compound, symmetry, case, functional, remark, result
aqueous-phase reaction of F⁻ with the zirconium silicate model cluster SiF₃–OZr(OH)₃ that breaks the Si–O bond, -, "microsolvated by 3 extra waters, 1 mol/L etchant, associative route", PBE0-D3(BJ)/SMD//B3LYP-D4, "this method missed its lab check; includes the metal's uptake of water; the metal may hold too few waters; forms with a further bridge, which can be much lower, were left out", Gibbs energy of the third reaction intermediate (adduct) minus the summed Gibbs energies of the individual reactants at 25 °C -38.1 kJ mol⁻¹; TS4 Gibbs energy ΔG referenced to the separate reactants at 25 °C (Si–O bond rupture) 0.7 kJ mol⁻¹; Gibbs energy ΔG of the post-reactive complex relative to the reactants at infinite separation (25 °C) -20.6 kJ mol⁻¹
interstitial C near the interface of Al2O3 on 4H-SiC(0001), -, "1.1 Å into the amorphous Al2O3 from interface 1, the Si face, (0001), of 4H-SiC against Al2O3, bonded to 1 Al + 2 O at charge +2, bonded to 3 Al + 1 O at charge -2", HISS, one site in one model; includes a wider rearrangement of the stack; its depth differs with its charge; the same calculation in HSE06 missed its lab check, effective U for charge state 0 1.16 eV
"aqueous conversion of [TiO(C3H4O3)(OH)2]²⁻ (distorted trigonal bipyramidal, singlet, ligand bound by 1 alcohol O and 1 carboxyl O) to [Ti(C3H4O3)(OH)4]²⁻ (octahedral, singlet, ligand bound by 1 alcohol O and 1 carboxyl O)", -, "balanced by liquid water; ligand, in any protonation state: L-lactate", LC-ωPBE-D3(BJ)/SMD//B3LYP-D4 with no outer waters, not checked against measurements, standard-state Gibbs free energy change (25 °C) 21.7 kJ mol⁻¹
orthorhombic Co₂Si, Pnma, "atomic site-swapping disorder, S = 0.51, where S = 1 is full order and S = 0 a random alloy, magnetic moments started ferromagnetic", DFT (PBEsol), "any ferromagnetism of this host is weak, and may not be real; a cell changed shape, which a film might not allow", density of states at the Fermi level 0.97 states/(eV atom); energy per atom relative to the perfect crystal 0.198 eV atom⁻¹
InGaZnO₄ quenched into the amorphous state at 3 K ps⁻¹, -, "O atom (of a hydroxyl; neighbours Zn at 2.10 Å (which has 4 O), In at 2.17 Å (5 O), In at 2.65 Å (6 O); H at 0.974 Å; 0.97 Å from the defect) at interstitial H (charge +1; as a hydroxyl; nearest metals Ga at 2.4 Å, Zn at 2.5 Å, In at 2.6 Å, In at 3.1 Å and Zn at 3.1 Å), broadened by 1 eV, energy scale aligned to the experimental peak of ZnO", r2SCAN with half a core hole, not checked against measurements; a learned potential made the glass, maximum cross-section σ_max of the 1st of 3 O K-edge absorption peaks 1.05 Mb; peak absorption cross section at the oxygen K edge (2nd peak out of 3) 1.26 Mb; photoabsorption cross-section σ at the 3rd of 3 O K-edge peaks 0.50 Mb
"otherwise clean Si(001)-2×1, with its top layer of Ge", -, "reaction AsH* → As* + H* (decomposition of an adsorbed fragment; the group's H moves to a surface Ge atom that is bonded to its site) bridging neighbouring atoms of two dimers in one row (Ge and Ge), 2.36 nm² cell", r2SCAN+rVV10, "its k-points omit Γ, so the gap may be too wide", position of the slab's highest filled level on the vacuum scale prior to the reaction step -5.22 eV; slab LUMO energy relative to vacuum before the reaction step -4.49 eV
reaction HfCp2Cl2* → Hf(cyclo[CCHCHCHCH])CpCl2* + H* on Si-terminated HfSi(210) (axes b < c < a), -, -, r2SCAN+rVV10//rev-vdW-DF2, the same calculation in rev-vdW-DF2 missed its lab check, activation barrier relative to the adsorbed reactant 0.78 eV; E_TS relative to the gas-phase reactant -1.31 eV
clean silicon (111)-2×2 with adatoms, -, "band of the antisymmetric Ge-H stretch of GeH3 bonded to Si (4 modes per cell) at the reacting site after the step Ge2H6(g) → GeH3* + GeH3* (at an adatom and the nearest rest atom (bare Si and bare Si)), simulation cell of 1.5 nm²", r2SCAN+rVV10, the product may have lower forms, harmonic vibrational frequency (intensity-weighted average) 2133 cm⁻¹; 0→1 transition wavenumber (Morse oscillator estimate) 2055 cm⁻¹; harmonic wavenumber with deuterium substituted for hydrogen 1521 cm⁻¹
monoclinic HfO2, P21/c, "Sn on Hf's site next to Y on Hf's site, in its lowest form at each charge", HSEsol, the supercell may bias an open shell's anisotropy; not checked against measurements, "algebraically smallest eigenvalue of P_ij, the elastic dipole tensor, in the +1 charge state with E_F at the valence-band edge (positive if the crystal expands) 4.8 eV; middle principal elastic dipole moment at charge +1, Fermi level at VBM (sign convention: positive expands the crystal) 14.0 eV; largest principal value of the elastic dipole tensor in charge state +1 with the Fermi level at the VBM (positive for lattice expansion) 18.0 eV"
gas-phase formation of HfH₂I₂ and HI from HfHI₃ and H₂ by protonolysis, -, -, ωB97X-D3(BJ), -, Hf–I interatomic distance for the bond that reacts in the first reactant 2.64 angstrom; Mayer bond order (MBO) of the reactive Hf–I bond in the first reactant 1.23; Hirshfeld stockholder charge of the first reactant's hafnium atom 0.46 e; length of the reacting H–H bond in the second reactant 0.76 angstrom; MBO(H–H) for the reacting bond in the second reactant 1.00
SiHCl₃* → SiHCl₂* + Cl* on Co/Si-terminated CoSi(100) with 3.4 preadsorbed CO per nm², -, A = 1.17 nm², harmonic transition-state theory on r2SCAN+rVV10//rev-vdW-DF2, "the same calculation in rev-vdW-DF2 missed its lab check on clean surfaces' barriers; only an estimate, as no saddle converged; the slab's lower magnetic state isn't used", "log10 of the backward rate constant in site⁻¹ s⁻¹ at 300 °C and unit coverages 5.1; log10 of the reactive uptake coefficient at 300 °C, excluding site blocking by the layer 0.0"
"As dangling bond (backed by one Al, one Ga and one In) with added O near the interface of Al₂O₃ on As-terminated In₀.₅Ga₀.₅As(001)", -, "interface 2: In₀.₅Ga₀.₅As(001)/Al₂O₃, lower In₀.₅Ga₀.₅As face, As termination, 0.8 Å into In₀.₅Ga₀.₅As", HISS, one site in one model; a lower structure may be missing; the passivant also bonds to other atoms; the same calculation in HSE06 missed its lab check, (+1/-1) charge transition level above the VBM of In₀.₅Ga₀.₅As 0.56 eV
a-In-Zn-O (cation ratio In:Zn = 5:1), -, "In atom (neighbours O at 2.07, 2.08, 2.12, 2.19 and 2.28 Å; nearest metal In at 3.18 Å; 2.79 Å from the defect) at interstitial H (charge +1; as a hydroxyl; nearest metals In at 2.4 Å, In at 2.6 Å, Zn at 2.8 Å, In at 2.8 Å and In at 2.8 Å)", LAK on r2SCAN geometries, "such values missed their lab check, which had only other elements; a learned potential made the glass; the sign means little, as η is near 1", ¹¹⁵In C_Q 127 MHz; quadrupolar asymmetry 0.98
2H-AlN, -, "hafnium–magnesium complex (Hf_{Al}–Mg_{Al}), charge -1, spin 1/2, about Cs symmetry, nucleus: Hf with 5 N at 2.04 to 2.92 Å, part of the defect and with the most spin", DD-PBE0 on HSE06 geometries, "hardly checked against measurements for such a metal; the orbital term is left out, and may be large; the isotropic part lacks core polarization", A_iso(¹⁷⁷Hf) 89.3 MHz; ¹⁷⁷Hf anisotropic hyperfine parameter b (A∥ = a + 2b) 25.0 MHz
ZrN, Fm-3m, "under a constant hydrostatic tension of 2 GPa, in tension along [100], other stresses relaxed, stress and strain counted from the hydrostatic state", r2SCAN meta-GGA, past the first instability in r2SCAN, "minimum phonon frequency over q-points commensurate with a small supercell at a tensile strain of 10% (excluding acoustic modes at Γ, imaginary given as negative) -1.83 THz"
amorphous In-Ga-Zn oxide (In:Ga:Zn = 2:3:1), -, "In atom (bonded to 5 O at 2.05 to 2.24 Å), defect-free, quenched sample 4", r2SCAN meta-GGA, "such values missed their lab check, which had only other elements; a learned potential made the glass", ¹¹⁵In C_Q 135 MHz; quadrupolar asymmetry 0.70
gaseous TaO(OH)(OtBu)2, -, name: bis(tert-butoxo)(hydroxo)oxotantalum, B2GP-PLYP-D3(BJ)//ωB97X-D3(BJ), not checked against measurements; the ion is at best metastable, adiabatic EA with the anion optimized to a complex of weakly interacting fragments 0.01 eV; vertical detachment energy (VDE) of the anion as a loosely bound fragment complex 3.54 eV
a-In-Ga-O (cation ratio In:Ga = 2:1), -, "O atom (neighbours Ga at 1.88 Å (which has 5 O), Ga at 1.91 Å (5 O), In at 2.20 Å (6 O), In at 2.46 Å (6 O)), defect-free, melt-quenched sample 7, broadened by 1 eV, energy scale aligned to the experimental peak of ZnO", r2SCAN with a full core hole, not checked against measurements; a learned potential made the glass, maximum cross-section σ_max of the 1st of 3 O K-edge absorption peaks 1.25 Mb; peak absorption cross section at the oxygen K edge (2nd peak out of 3) 0.73 Mb; photoabsorption cross-section σ at the 3rd of 3 O K-edge peaks 0.64 Mb
Al₂O₃-on-GaN heterostructure with (0001) substrate orientation, -, O atom (bonded to 3 Al at 1.77 to 1.99 Å; 2.5 Å from the defect's centre; 4.2 Å into the amorphous Al2O3 from the interface at the N face (000-1) of GaN) at interstitial H (charge -1; 4.2 Å into the amorphous Al2O3 from the interface at the Ga face (0001) of GaN) in a stack, r2SCAN ΔSCF on HSE06 geometries, atoms' shifts narrowly missed their lab check; one small model of the interface; the glass has partly ordered, ΔBE(O 1s) vs. the interior mean of defect-free amorphous Al₂O₃ -1.07 eV
a-InGaZnO (In:Ga:Zn = 4:1:1), -, "O atom (bonded to 4 In at 2.15 to 2.28 Å), quenched structure 5, no defects", HSE06 on r2SCAN geometries, such values missed their lab check; a learned potential made the glass, ¹⁷O NMR quadrupolar coupling parameter C_Q 2.20 MHz
cubic Al₂Pt, Fm3̄m, "Bᵢ diffusion, ground state B on a Pt site with the Pt atom pushed out, 1 bar each of B₂H₆ and H₂, dilute limit, no compound formation", PBEsol + harmonic transition-state theory on rescaled r2SCAN geometries and vibrations, "not checked against measurements; the lowest interstitial has a host atom off its site, which may take a high barrier to reach; in the undisturbed crystal it would dissolve less, bind to vacancies much more strongly and perhaps move faster; reaching this path from the most stable site may cost more", base-10 logarithm of the permeability in atoms per meter per second at 100 °C -8.1; base-10 logarithm of the permeability in atoms per meter per second at 400 °C 8.1
bixbyite In₂O₃, -, "gallium–molybdenum complex (Ga_{In}–Mo_{In}), most stable geometry for each charge state", HSE06 hybrid DFT, the supercell may bias an open shell's anisotropy; its two charges lie on unlike sites or axes; not checked against measurements, "defect level E(+2/+1) − E_v, hydrostatic strain with ΔV/V₀ = -1.5% 2.420 eV; defect level E(+2/+1) − E_v, hydrostatic strain with ΔV/V₀ = +1.5% 2.478 eV; defect level (+2/+1) above E_v with -2% biaxial strain in the (001) plane, in the energetically preferred orientation 2.408 eV; Fermi level above E_V at which the stable charge state changes between +2 and +1, for the lowest-energy defect orientation at -1% strain under uniaxial stress along [110] 2.441 eV; Fermi level above E_V at which the stable charge state changes between +2 and +1, for the lowest-energy defect orientation at +1% strain under uniaxial stress along [110] 2.460 eV"
orthorhombic RhSi, Pnma, "bound Br–vacancy pair, with the vacancy on the Rh site,, Br coordinated by 6 Si and 1 Rh", RPBE on rescaled r2SCAN geometries, "not checked against measurements; the lowest interstitial has a host atom off its site, which may take a high barrier to reach; the small cell strains the interstitial, raising its energy", "interstitial Br–vacancy binding energy without zero-point correction (positive = attractive) 3.38 eV; E_b(Br–vacancy) for interstitial Br (positive = bound, incl. r²SCAN ZPE) 3.38 eV"
Gd-substituted polar orthorhombic HfO₂ with Gd on 6.25% of cation sites and 1.56% of the O sites vacant to compensate it, -, "epitaxially strained to the (001) plane of the polar phase at -2% biaxial strain, in its own lowest-energy orientation, single Hf₃₀Gd₂O₆₃ SQS", HSE06 on r2SCAN+rVV10 geometries, not checked against measurements, "energy difference from the polar Pca2_1 film, E − E_film(Pca2_1) -33.9 meV per formula unit"
tetragonal AlGaSb₂, P4̄m2, "sulfur-for-antimony substitution (S_{Sb}), ordered phase of the alloy", HSE06 hybrid DFT, -, "nearest-neighbour S–Al distance, charge state 0 2.41 angstrom; off-center distance of the S dopant, charge state 0 0.08 angstrom"
Bi atom inserted into amorphous Ta₂N, -, "relaxation started from the biggest holes in the network, averaged over sites", r2SCAN meta-GGA, "not checked against measurements; a learned potential made the glass; an estimate, as the glass settled further at some sites", solution energy relative to bulk Bi 1.31 eV
gaseous Co(CO)(NO)(N2), -, name: carbonyl(dinitrogen)(nitrosyl)cobalt, ωB97M-V//ωB97X-D3(BJ), "not checked against measurements; unsure, as CCSD(T) disagrees; spin-contaminated", first adiabatic ionization energy 7.03 eV
Ti(CH3NCH2)(N(CH3)2) adsorbed on Al-terminated Al3Ti(110) precovered with 8.6 C per nm², -, 1.4 nm² cell, RPBE//rev-vdW-DF2, "the same calculation in rev-vdW-DF2 missed its lab check on clean surfaces; the surface itself rearranges; the layer rearranges into a higher form than its reference, and a lower one may exist; the layer has a lower arrangement that the search missed; may include a further rebuilding of the surface", "formation energy referenced to solid Ti and gas-phase CH₄, NH₃ and H₂ 2.56 eV"
NbP, I41md, "free-standing 1.09 nm thick (112) film, 10 atomic layers, unlike faces with the top one Nb-terminated, with 3.4 H atoms/nm² adsorbed in an ordered layer on the top face, 300 K, current along [11-1]", RPBE on rescaled r2SCAN geometries, not checked against measurements; functionals differ widely on its moments, ballistic conductance per width G/W at -0.2 eV relative to the Fermi level 1.94 G₀/nm; ballistic conductance per width G/W at -0.1 eV relative to the Fermi level 1.79 G₀/nm; ballistic conductance per width G/W at +0.1 eV relative to the Fermi level 2.97 G₀/nm; ballistic conductance per width G/W at +0.2 eV relative to the Fermi level 2.77 G₀/nm
monoclinic ZrO2, P21/c, "Cr on Zr's site, charge 0, spin 1, about C1 symmetry, nucleus: Cr with 6 O at 1.79 to 2.33 Å, part of the defect and with the most spin", PBEsol on HSE06 geometries, "transition-metal guests' couplings missed their lab check; the orbital term is left out, and may be large", ⁵³Cr isotropic HFCC a_iso 27.1 MHz; chromium-53 anisotropic hyperfine coupling T (A∥ = a_iso + 2T) -12.1 MHz
Cl-passivated Ge(001)-(2×1), -, "reaction SiH4(g) + Cl* → SiH3* + HCl(g) (exchange with a surface group; the two bonds swap partners) at a surface Sn atom next to Ge, surface supercell of 2.56 nm²", RPBE//r2SCAN+rVV10, not checked against measurements, "adsorption energy before reaction, E(adsorbed) − E(separated) 0.33 eV; energy of the separated products relative to the separated reactants 0.28 eV; ΔE_rxn from the separated reactants to the adsorbed products, prior to desorption 0.89 eV; ΔE_des of the gaseous product -0.61 eV"
the reaction Ti(N(CH3)2)2Cl2* → Ti(N(CH3)2)Cl2* + N(CH3)2* on Si-terminated C54-TiSi2(111) precovered with 7.3 CH3 per nm², -, 1.36 nm² cell, optB88-vdW//rev-vdW-DF2, "the same calculation in rev-vdW-DF2 missed its lab check on clean surfaces' barriers; the layer has a lower arrangement that the search missed; the surface itself rearranges; counts from the reactant's rearranged layer; the top may be too high, as its layer is in a higher form than the reactant's; may include a further rebuilding of the surface; a lower path, on which other bonds change too, may exist", E_TS relative to the gas-phase reactant 2.66 eV